Computed values

We ran HISS on a 2D form of Se8Ti3Zr (remark: doubtful) and found that its calculated widest gap near the Fermi level is 0.741 eV.